Relaxed structures from a DFT study of these cases:
- the reaction Zn* + F* + H2O(g) → Zn(OH)* + HF(g) at a top Zn atom (originally bonded to 5 F) on ZnF2(110)
- the reaction Zn(OH)* + F* → Zn vacancy + ZnF(OH)(g) at a top Zn atom (originally bonded to 5 F) on ZnF2(110)
- the reaction Zn* + 2 F* → Zn vacancy + ZnF2(g) at a top Zn atom (originally bonded to 5 F) on ZnF2(110)
- the reaction Zn* + 2 F* + H2O(g) → Zn vacancy + ZnF(OH)(g) + HF(g) at a top Zn atom (originally bonded to 5 F) on ZnF2(110)
- the vacancy left by removing a top Zn atom (originally bonded to 5 F) and 2 F on ZnF2(110)
- the etch reaction ZnF2(s) + H2O(g) → ZnF(OH)(g) + HF(g) of bulk ZnF2 (P42/mnm)
- a top Zn atom (originally bonded to 5 F) carrying 1 OH (the surface has 1 F fewer) on ZnF2(110)

They can include metastable forms and reference structures, such as a clean host or a free molecule. Learned potentials proposed many of the starting structures, and made any amorphous part.

A slab (F95HOZn48), relaxed in r2SCAN+rVV10 with the first 40 atoms held:
145
Lattice="13.2354 0 0 6.6177 12.4841 0 0 0 30" pbc="T T F"
F 0.038 0 6
F 6.654 0 6
F 6.655 3.121 6
F 13.273 3.121 6
F 6.655 6.242 6
F 13.272 6.242 6
F 6.656 9.364 6
F 13.272 9.363 6
F 4.474 1.561 6.997
F 11.092 1.561 6.997
F 4.474 4.682 6.997
F 11.091 4.682 6.997
F 4.474 7.803 6.997
F 11.091 7.803 6.997
F 11.091 10.924 6.997
F 17.709 10.924 6.997
Zn 6.56 1.561 7.133
Zn 13.178 1.561 7.133
Zn 6.56 4.682 7.133
Zn 13.178 4.682 7.133
Zn 6.56 7.803 7.133
Zn 13.178 7.803 7.133
Zn 6.56 10.924 7.133
Zn 13.178 10.924 7.133
F 2.024 1.561 7.246
F 8.642 1.561 7.245
F 8.642 4.682 7.246
F 15.259 4.682 7.246
F 8.642 7.803 7.246
F 15.259 7.803 7.245
F 8.642 10.924 7.246
F 15.259 10.924 7.246
Zn 3.267 0 7.312
Zn 9.885 0 7.311
Zn 3.267 3.121 7.311
Zn 9.884 3.121 7.311
Zn 9.884 6.242 7.312
Zn 16.502 6.242 7.311
Zn 9.884 9.363 7.312
Zn 16.502 9.363 7.311
F 6.457 0 8.56
F 13.078 0.001 8.561
F 6.46 3.121 8.561
F 13.075 3.122 8.56
F 6.459 6.243 8.556
F 13.079 6.242 8.559
F 6.459 9.363 8.556
F 13.079 9.364 8.559
F 10.031 0.003 9.264
F 3.413 3.119 9.264
F 10.028 3.127 9.265
F 3.417 6.242 9.264
F 10.028 6.246 9.269
F 10.028 9.36 9.269
F 16.652 9.363 9.264
F 10.028 12.479 9.265
F 1.324 1.562 10.441
F 7.942 1.559 10.44
F 7.941 4.676 10.431
F 14.564 4.676 10.424
F 7.943 7.803 10.431
F 14.568 7.803 10.426
F 7.941 10.93 10.432
F 14.564 10.93 10.424
Zn 6.626 6.24 10.55
Zn 0.001 0.003 10.564
Zn 3.311 1.559 10.557
Zn 9.929 1.563 10.557
Zn 6.62 3.119 10.563
Zn 13.236 3.124 10.56
Zn 3.314 4.68 10.557
Zn 9.928 4.688 10.567
Zn 13.247 6.242 10.556
Zn 9.938 7.803 10.573
Zn 16.554 7.803 10.558
Zn 6.627 9.366 10.55
Zn 13.247 9.364 10.556
Zn 9.928 10.918 10.567
Zn 16.549 10.926 10.556
Zn 13.235 12.482 10.56
F 5.298 1.559 10.682
F 11.916 1.563 10.682
F 5.302 4.684 10.684
F 11.915 4.69 10.69
F 5.307 7.803 10.689
F 11.924 7.803 10.683
F 11.915 10.916 10.69
F 18.537 10.922 10.684
F 3.218 0.001 11.851
F 9.837 0 11.853
F 3.22 3.122 11.853
F 9.834 3.121 11.851
F 9.786 6.245 11.866
F 16.456 6.241 11.851
F 9.786 9.361 11.866
F 16.456 9.365 11.851
F 13.456 6.224 12.547
F 13.456 9.381 12.547
F 0.155 0.001 12.566
F 6.773 3.12 12.566
F 13.395 3.124 12.559
F 6.8 6.239 12.553
F 6.8 9.366 12.554
F 13.394 12.483 12.559
F 11.287 7.803 13.667
Zn 3.36 3.123 13.806
Zn 9.979 3.125 13.803
Zn 3.365 6.244 13.802
Zn 9.968 6.269 13.826
Zn 9.967 9.337 13.826
Zn 16.599 9.362 13.802
Zn 9.981 12.481 13.803
Zn 16.597 12.483 13.806
F 4.599 1.558 13.879
F 11.217 1.564 13.878
F 4.61 4.686 13.878
F 11.208 4.706 13.867
F 4.618 7.803 13.855
Zn 6.713 7.803 13.917
F 11.208 10.899 13.867
F 17.845 10.919 13.88
Zn 6.684 1.558 13.99
Zn 13.301 1.564 13.989
Zn 6.689 4.678 14.002
Zn 13.297 4.689 13.981
Zn 13.308 7.803 13.956
Zn 6.689 10.928 14.003
Zn 13.297 10.917 13.981
F 2.149 1.565 14.119
F 8.767 1.556 14.121
F 8.76 4.656 14.13
F 15.393 4.683 14.132
F 15.399 7.803 14.135
F 15.392 10.924 14.132
F 8.76 10.952 14.129
O 8.839 7.803 14.403
F 13.197 0.007 15.133
F 6.579 3.115 15.133
F 13.197 3.13 15.118
F 6.607 6.262 15.119
F 13.188 6.253 15.11
F 6.61 9.343 15.12
F 13.189 9.353 15.11
F 13.197 12.475 15.118
H 8.632 7.803 15.348

A slab (F95HOZn48), relaxed in r2SCAN+rVV10 with the first 40 atoms held:
145
Lattice="13.2354 0 0 6.6177 12.4841 0 0 0 30" pbc="T T F"
F 0.038 0 6
F 6.654 0 6
F 6.655 3.121 6
F 13.273 3.121 6
F 6.655 6.242 6
F 13.272 6.242 6
F 6.656 9.364 6
F 13.272 9.363 6
F 4.474 1.561 6.997
F 11.092 1.561 6.997
F 4.474 4.682 6.997
F 11.091 4.682 6.997
F 4.474 7.803 6.997
F 11.091 7.803 6.997
F 11.091 10.924 6.997
F 17.709 10.924 6.997
Zn 6.56 1.561 7.133
Zn 13.178 1.561 7.133
Zn 6.56 4.682 7.133
Zn 13.178 4.682 7.133
Zn 6.56 7.803 7.133
Zn 13.178 7.803 7.133
Zn 6.56 10.924 7.133
Zn 13.178 10.924 7.133
F 2.024 1.561 7.246
F 8.642 1.561 7.245
F 8.642 4.682 7.246
F 15.259 4.682 7.246
F 8.642 7.803 7.246
F 15.259 7.803 7.245
F 8.642 10.924 7.246
F 15.259 10.924 7.246
Zn 3.267 0 7.312
Zn 9.885 0 7.311
Zn 3.267 3.121 7.311
Zn 9.884 3.121 7.311
Zn 9.884 6.242 7.312
Zn 16.502 6.242 7.311
Zn 9.884 9.363 7.312
Zn 16.502 9.363 7.311
F 6.471 0.001 8.561
F 13.092 -0.001 8.561
F 6.474 3.122 8.561
F 13.089 3.121 8.561
F 6.471 6.244 8.561
F 13.084 6.243 8.557
F 6.471 9.362 8.561
F 13.084 9.362 8.557
F 10.003 0.004 9.265
F 3.386 3.118 9.264
F 10.007 3.126 9.267
F 3.382 6.242 9.265
F 9.999 6.246 9.27
F 9.999 9.359 9.27
F 16.617 9.364 9.265
F 10.008 12.479 9.266
F 1.319 1.559 10.458
F 7.937 1.562 10.459
F 7.938 4.692 10.474
F 14.549 4.686 10.466
F 7.929 7.803 10.496
F 14.544 7.803 10.476
F 7.938 10.913 10.475
F 14.549 10.919 10.467
Zn 6.615 0.004 10.567
Zn 3.307 1.557 10.559
Zn 9.925 1.564 10.559
Zn 6.617 3.123 10.564
Zn 13.232 3.117 10.567
Zn 3.3 4.679 10.558
F 5.284 4.669 10.645
Zn 9.924 4.687 10.57
Zn 6.597 6.24 10.561
Zn 13.219 6.239 10.555
F 5.28 7.802 10.646
Zn 9.912 7.802 10.572
Zn 16.53 7.803 10.56
Zn 6.597 9.365 10.561
Zn 13.218 9.367 10.554
Zn 9.925 10.919 10.569
Zn 16.536 10.927 10.559
F 18.52 10.936 10.644
Zn 6.617 12.482 10.564
F 5.293 1.562 10.668
F 11.91 1.56 10.668
F 11.911 4.672 10.654
F 11.907 7.803 10.656
F 11.911 10.934 10.654
F 3.222 0 11.855
F 9.84 0.002 11.857
F 3.222 3.119 11.856
F 9.84 3.121 11.857
F 9.919 6.245 11.876
F 16.465 6.239 11.854
F 9.921 9.361 11.874
F 16.467 9.367 11.855
F 0.127 0 12.565
F 6.747 0.001 12.571
F 6.744 3.121 12.565
F 13.363 3.12 12.571
F 6.654 6.214 12.555
F 13.305 6.244 12.564
F 6.653 9.391 12.556
F 13.306 9.362 12.564
Zn 9.959 0.004 13.81
Zn 3.341 3.117 13.809
Zn 9.958 3.128 13.81
Zn 3.33 6.238 13.808
Zn 9.971 6.269 13.841
F 8.646 7.803 13.849
Zn 9.972 9.339 13.839
Zn 16.568 9.367 13.809
Zn 9.958 12.479 13.809
F 4.587 1.561 13.905
F 11.204 1.561 13.905
F 4.571 4.679 13.932
F 11.212 4.659 13.928
F 4.56 7.802 13.947
Zn 13.259 7.803 13.936
F 11.213 10.948 13.926
F 17.808 10.927 13.936
Zn 6.665 1.564 13.995
Zn 13.283 1.557 13.995
Zn 6.663 4.688 13.994
Zn 13.275 4.676 14.014
Zn 6.631 7.802 13.977
F 15.343 7.803 14.046
Zn 6.664 10.917 13.996
Zn 13.277 10.93 14.014
F 2.135 1.554 14.109
F 8.753 1.567 14.11
F 8.756 4.707 14.09
F 15.354 4.678 14.086
F 8.757 10.9 14.087
F 15.356 10.926 14.089
O 11.128 7.805 14.345
F 6.608 0.01 15.145
F 6.604 3.127 15.13
F 13.224 3.111 15.145
F 6.605 6.247 15.133
F 13.254 6.255 15.14
F 6.61 9.357 15.134
F 13.254 9.351 15.14
F 19.84 12.478 15.13
H 11.331 7.81 15.291

A slab (F95HOZn48), relaxed in r2SCAN+rVV10 with the first 40 atoms held:
145
Lattice="13.2354 0 0 6.6177 12.4841 0 0 0 30" pbc="T T F"
F 0.038 0 6
F 6.654 0 6
F 6.655 3.121 6
F 13.273 3.121 6
F 6.655 6.242 6
F 13.272 6.242 6
F 6.656 9.364 6
F 13.272 9.363 6
F 4.474 1.561 6.997
F 11.092 1.561 6.997
F 4.474 4.682 6.997
F 11.091 4.682 6.997
F 4.474 7.803 6.997
F 11.091 7.803 6.997
F 11.091 10.924 6.997
F 17.709 10.924 6.997
Zn 6.56 1.561 7.133
Zn 13.178 1.561 7.133
Zn 6.56 4.682 7.133
Zn 13.178 4.682 7.133
Zn 6.56 7.803 7.133
Zn 13.178 7.803 7.133
Zn 6.56 10.924 7.133
Zn 13.178 10.924 7.133
F 2.024 1.561 7.246
F 8.642 1.561 7.245
F 8.642 4.682 7.246
F 15.259 4.682 7.246
F 8.642 7.803 7.246
F 15.259 7.803 7.245
F 8.642 10.924 7.246
F 15.259 10.924 7.246
Zn 3.267 0 7.312
Zn 9.885 0 7.311
Zn 3.267 3.121 7.311
Zn 9.884 3.121 7.311
Zn 9.884 6.242 7.312
Zn 16.502 6.242 7.311
Zn 9.884 9.363 7.312
Zn 16.502 9.363 7.311
F 13.078 0.003 8.557
F 6.461 3.119 8.557
F 13.077 3.128 8.559
F 6.452 6.24 8.556
F 13.071 6.256 8.578
F 6.452 9.367 8.556
F 13.071 9.351 8.578
F 13.077 12.478 8.559
F 10.043 0 9.262
F 3.426 3.122 9.262
F 10.046 3.123 9.262
F 3.411 6.244 9.265
F 10.063 6.246 9.258
F 10.063 9.36 9.258
F 16.646 9.362 9.266
F 10.046 12.483 9.262
F 1.341 1.56 10.416
F 7.958 1.562 10.416
F 7.952 4.684 10.407
F 14.577 4.672 10.418
F 7.926 7.803 10.387
F 14.557 7.803 10.437
F 7.951 10.922 10.407
F 14.577 10.935 10.419
Zn 9.893 7.803 10.523
Zn 0.02 0.001 10.556
Zn 6.632 0.005 10.559
Zn 3.326 1.563 10.557
Zn 9.943 1.559 10.558
Zn 6.639 3.121 10.556
Zn 13.25 3.118 10.559
Zn 3.326 4.681 10.561
Zn 9.939 4.678 10.558
Zn 6.62 6.239 10.559
Zn 13.269 6.23 10.578
Zn 16.552 7.803 10.562
Zn 6.621 9.367 10.559
Zn 13.269 9.377 10.578
Zn 9.939 10.928 10.558
Zn 16.561 10.926 10.561
F 5.313 1.563 10.684
F 11.931 1.559 10.684
F 5.311 4.68 10.688
F 11.93 4.688 10.698
F 5.302 7.803 10.685
F 11.93 10.918 10.698
F 18.546 10.927 10.688
F 11.904 7.803 10.817
F 3.227 0.003 11.849
F 9.844 3.119 11.848
F 9.792 6.242 11.825
F 9.792 9.365 11.825
F 9.847 0.002 11.852
F 3.229 3.12 11.852
F 16.458 6.243 11.853
F 16.458 9.364 11.853
F 6.824 3.129 12.55
F 13.444 3.106 12.549
F 6.824 12.477 12.55
F 6.824 0.017 12.551
F 13.468 6.211 12.573
F 6.818 6.254 12.554
F 6.818 9.352 12.554
F 13.467 9.395 12.573
H 11.542 7.804 12.65
O 11.34 7.804 13.605
Zn 10.025 0.004 13.805
Zn 3.405 3.12 13.805
Zn 10.014 3.129 13.802
F 4.649 4.682 13.849
Zn 3.4 6.243 13.806
Zn 10.065 6.266 13.791
Zn 10.066 9.341 13.791
Zn 16.634 9.364 13.806
Zn 10.015 12.478 13.803
F 4.647 1.561 13.867
F 11.265 1.562 13.864
F 11.278 4.659 13.851
F 4.635 7.804 13.865
F 11.279 10.948 13.854
F 17.884 10.924 13.852
Zn 6.728 1.569 13.982
Zn 13.345 1.554 13.981
Zn 6.738 4.693 13.978
Zn 13.352 4.674 13.984
Zn 6.742 7.804 14
Zn 6.738 10.915 13.979
Zn 13.353 10.935 13.985
F 2.198 1.554 14.119
F 8.817 1.569 14.122
F 8.831 4.717 14.11
F 15.439 4.679 14.136
Zn 13.336 7.804 14.133
F 15.415 7.803 14.145
F 8.831 10.891 14.108
F 15.439 10.93 14.135
F 8.824 7.804 14.2
F 6.65 0.012 15.118
F 6.65 3.133 15.111
F 13.266 3.113 15.116
F 6.611 6.241 15.121
F 6.613 9.367 15.122
F 6.652 12.475 15.112
F 13.265 6.2 15.181
F 13.267 9.408 15.182

A slab (F95HOZn48), relaxed in r2SCAN+rVV10 with the first 40 atoms held:
145
Lattice="13.2354 0 0 6.6177 12.4841 0 0 0 30" pbc="T T F"
F 0.038 0 6
F 6.654 0 6
F 6.655 3.121 6
F 13.273 3.121 6
F 6.655 6.242 6
F 13.272 6.242 6
F 6.656 9.364 6
F 13.272 9.363 6
F 4.474 1.561 6.997
F 11.092 1.561 6.997
F 4.474 4.682 6.997
F 11.091 4.682 6.997
F 4.474 7.803 6.997
F 11.091 7.803 6.997
F 11.091 10.924 6.997
F 17.709 10.924 6.997
Zn 6.56 1.561 7.133
Zn 13.178 1.561 7.133
Zn 6.56 4.682 7.133
Zn 13.178 4.682 7.133
Zn 6.56 7.803 7.133
Zn 13.178 7.803 7.133
Zn 6.56 10.924 7.133
Zn 13.178 10.924 7.133
F 2.024 1.561 7.246
F 8.642 1.561 7.245
F 8.642 4.682 7.246
F 15.259 4.682 7.246
F 8.642 7.803 7.246
F 15.259 7.803 7.245
F 8.642 10.924 7.246
F 15.259 10.924 7.246
Zn 3.267 0 7.312
Zn 9.885 0 7.311
Zn 3.267 3.121 7.311
Zn 9.884 3.121 7.311
Zn 9.884 6.242 7.312
Zn 16.502 6.242 7.311
Zn 9.884 9.363 7.312
Zn 16.502 9.363 7.311
F 13.088 6.243 8.548
F 13.052 0.006 8.557
F 6.458 3.123 8.562
F 13.089 3.12 8.557
F 6.446 6.242 8.559
F 6.458 9.362 8.562
F 13.088 9.364 8.557
F 13.053 12.479 8.557
F 3.431 0.016 9.261
F 3.413 3.126 9.268
F 10.042 3.138 9.262
F 3.419 6.242 9.267
F 10.036 6.242 9.279
F 10.042 9.347 9.262
F 16.648 9.359 9.268
F 16.667 12.469 9.261
F 1.328 1.549 10.415
F 7.924 1.535 10.391
F 7.947 4.698 10.428
F 14.573 4.687 10.434
F 7.947 7.787 10.428
F 14.573 7.797 10.434
F 7.924 10.95 10.392
F 14.563 10.936 10.415
Zn 9.918 1.548 10.521
Zn 13.254 3.114 10.55
Zn 13.251 6.243 10.532
Zn 13.254 9.37 10.55
Zn 9.918 10.937 10.521
Zn 13.218 0.004 10.558
Zn 3.313 1.574 10.566
Zn 6.647 3.125 10.563
Zn 3.327 4.686 10.56
Zn 9.943 4.692 10.607
Zn 6.629 6.243 10.562
Zn 9.943 7.794 10.607
Zn 16.562 7.799 10.56
Zn 6.647 9.36 10.563
Zn 16.549 10.911 10.566
Zn 13.218 12.481 10.557
F 5.3 1.58 10.707
F 11.91 1.572 10.698
F 5.311 4.68 10.7
F 11.941 4.678 10.667
F 5.31 7.805 10.7
F 11.941 7.807 10.667
F 11.91 10.912 10.698
F 18.535 10.905 10.707
F 3.209 0.013 11.847
F 9.676 3.067 11.796
F 9.677 9.418 11.796
F 16.444 12.472 11.847
F 3.205 3.138 11.867
F 9.86 6.243 11.905
F 16.473 6.242 11.868
F 16.44 9.347 11.867
F 13.516 3.073 12.543
F 13.516 9.412 12.543
F 6.764 0.007 12.561
F 6.83 3.148 12.571
F 6.792 6.242 12.583
F 13.47 6.243 12.554
F 6.831 9.336 12.572
F 6.764 12.477 12.562
F 11.265 4.437 13.381
F 11.265 8.047 13.382
Zn 9.879 3.088 13.743
Zn 9.879 9.397 13.743
Zn 3.378 0.032 13.796
Zn 3.298 3.156 13.819
Zn 3.403 6.242 13.816
Zn 16.534 9.328 13.819
Zn 16.613 12.453 13.796
F 4.594 1.609 13.884
F 11.2 1.55 13.852
F 4.59 4.662 13.94
Zn 13.226 4.664 13.892
Zn 10.401 6.242 13.863
F 4.59 7.823 13.939
Zn 13.226 7.82 13.892
F 11.2 10.934 13.852
F 17.83 10.876 13.884
Zn 6.669 1.561 13.985
Zn 13.277 1.567 13.986
Zn 6.789 4.7 14.002
Zn 6.789 7.785 14.002
Zn 6.669 10.924 13.985
Zn 13.277 10.917 13.986
F 8.75 1.503 14.121
F 8.75 10.982 14.122
F 2.141 1.576 14.161
F 15.32 4.747 14.17
F 8.936 4.757 14.223
F 8.936 7.728 14.224
F 15.321 7.737 14.171
F 15.376 10.908 14.161
O 12.32 6.242 14.869
F 13.159 0.008 15.12
F 6.696 3.133 15.117
F 13.178 3.164 15.11
F 6.592 6.242 15.137
F 13.178 9.32 15.11
F 6.697 9.352 15.118
F 13.157 12.476 15.12
H 12.356 6.242 15.83
